{"compound": "P-3m1 TiTe2(0001) on Ia-3 Sc2O3(110)", "method": "r²SCAN+rVV10 with HSE06 band edges", "remark": "this method failed a lab check: a barrier's change between two metals on one substrate", "electron Schottky barrier [eV]": 3.80, "hole Schottky barrier [eV]": 1.88}
{"compound": "β-Ga2O3/β-(AlxGa1−x)2O3 (x = 0.625) heterojunction grown on β-Ga2O3(010)", "method": "a dielectric-dependent hybrid with spin–orbit coupling", "conduction band offset (second layer relative to the first layer) [eV]": 1.270, "theoretical band gap of the first layer [eV]": 5.041, "theoretical band gap of the second layer [eV]": 6.367}
{"compound": "NaNbO3/AgNbO3 on AgNbO3(001)", "method": "a dielectric-dependent hybrid with spin–orbit coupling", "remark": "this method failed a lab check: barrier for electrons", "conduction band offset (second layer relative to the first layer) [eV]": -0.312}
{"compound": "CdSnAs2(100) (I-42d)/InAs(100) (F-43m) junction, lattice match 3", "method": "HSE06 hybrid DFT", "remark": "not checked against measurements", "valence band offset (film relative to the substrate) [eV]": 0.09, "conduction band offset (film relative to the substrate) [eV]": -0.01}
{"compound": "largely disordered Ba3W on amorphous HfO2 with 4.5 O/nm² between them", "method": "r2SCAN meta-GGA", "remark": "a learned potential made the glass; this method failed its lab check", "Φ_m,eff [eV]": 3.383}
{"compound": "In2AsP(110)–NiSi2 interface", "method": "r²SCAN with HSE06 band edges", "remark": "this method failed a lab check: a barrier's change between two contacts on one III–V crystal; this method failed a lab check: a barrier's change between two nitrides or other such compounds on Si or Ge", "electron Schottky barrier [eV]": -0.10, "hole Schottky barrier [eV]": 0.85}
{"compound": "Nb(110) (Im-3m) on LiTaO3(11-20) (R3c)", "method": "r²SCAN+rVV10", "minimum interfacial distance [Å]": 2.08, "interfacial dipole shift [eV]": 0.57}
{"compound": "GaS on WTeS", "method": "r²SCAN+rVV10 with HSE06 band edges", "conduction band offset (top layer relative to the bottom layer) [eV]": 0.853}
{"compound": "Sb(0001) on AlF3(11−20) (rhombohedral trifluoride structure)", "method": "r²SCAN+rVV10 with HSE06 band edges", "electron Schottky barrier [eV]": 1.93}
{"compound": "Pt2B(0001) (P6_3/mmc) on La2GeI2(0001) (R-3m)", "method": "r²SCAN+rVV10", "minimum interfacial distance [Å]": 2.78, "interfacial dipole shift [eV]": 0.94}
{"compound": "Ir(111) (Fm-3m) on Nb3Si(110) (P4_2/n)", "method": "r²SCAN+rVV10", "work of separation (WoS) [J m-2]": 6.26, "minimum interfacial distance [Å]": 2.48, "junction contact potential [eV]": 1.16}
{"compound": "WSi2(001) (I4/mmm)/InGaN2(010) (Pmc2_1) [wurtzite (10-10)]", "method": "r²SCAN+rVV10 with HSE06 band edges", "remark": "this method failed a lab check: a barrier's change between two metals on one substrate", "electron Schottky barrier [eV]": -0.31, "hole Schottky barrier [eV]": 1.90}